DFT results

Task: estimate the DFT (PBEsol) result for orthorhombic C3 Nb2 Ta1 in #65 (constrained to the TaNb₂N₃ lattice).
Answer: calculated electronic band gap 0.0 eV

In the lab, NaOH (Cmcm) shows a formation enthalpy of -425 kJ/mol (rhombic, 298 K).
Task: estimate the r2SCAN+D4 result for orthorhombic caustic soda.
Answer: ΔEf -1.5 eV per atom

Q: What does SevenNet-0 (machine-learned potential) give for triclinic Ge1 In1 O7 Sc1 Si1 in #1 (-2.4% equibiaxial strain in (001))?
A: The energy difference ΔE with respect to the unstrained lattice is 9.210 meV/atom and the mean in-plane stress σ∥ (positive = tensile) is -4.941 GPa.

Q: What does PET-OMat-S (machine-learned potential) give for Ba2MgTe3 in P-6?
A: The lowest zone-centre optic mode frequency (negative when imaginary) is -30.66 cm⁻¹.